First-principles data

Compound & Space group & Case & Method & Remark & E$_{vac}$ − E$_{CBM}$ [eV] & experiment \\
\hline
(11-20) Ca$_{2}$H$_{3}$Br surface & P-3m1, no. 164 & 11.6 Å film & DFT-PBEsol & - & 1.3 & - \\
MgHg4Se5 & I-4m2 & (100) surface, 4.3 Å film & N12-SX & - & 3.7 & - \\
(101) tetragonal calcium tungsten oxide surface & - & 9.5 Å film & HLE17 & - & 3.5 & - \\
(010) NbVO$_{5}$ surface & P2$_{1}$/m, no. 11 & 3.7 Å film & N12 & - & 4.8 & - \\
(010) ordered AgTe$_{0.5}$SSe$_{0.5}$ surface & Cmc2$_{1}$, no. 36 & 8.4 Å film & DFT-PBEsol & - & 4.2 & - \\
α-Rb2Te & Pnma & (001) surface, 10.9 Å film & DFT (r2SCAN) & - & 1.1 & Rb2Te (phase not stated): electron affinity = 0.5 eV \\
cadmium orthostannate (Cd$_{2}$SnO$_{4}$) & C2/m, no. 12 & (100) surface, 10.0 Å film & HISS+SOC & - & 4.2 & - \\
LiZnPO4 & I-4 & (100) surface, 9.5 Å film & optB88-vdW & - & 3.7 & - \\
(100) MgSnFeF$_{6}$ surface & C2, no. 5 & 10.5 Å film & DFT-PBEsol & - & 3.5 & - \\
(11-20) ordered Hg$_{0.2}$Zn$_{0.8}$S$_{0.2}$Te$_{0.8}$ surface & R3m, no. 160 & 8.5 Å film & DFT-PBEsol & - & 3.8 & - \\
ordered Hf$_{0.25}$Zr$_{0.25}$Ti$_{0.5}$Se$_{2}$ & C2/m, no. 12 & 2D form, 1 layer & r2SCAN+rVV10 & - & 5.4 & - \\
ordered In$_{2}$S$_{1.5}$Se$_{1.5}$ & Pm, no. 6 & 2D form, 2 layers & HSE06+D3(BJ) & doubtful & 4.2 & - \\